DFT results

We ran SevenNet-0 (machine-learned potential) on Gd9ZnGa2 (No. 65) and found that its incompressibility is 42 GPa.

We ran DFT-r2SCAN on SnSe (No. 221) and found that its average DOS within approximately ±0.2 eV of the Fermi level is 0.480 states/eV per atom and its mean Fermi speed is 6.550 10⁵ m/s.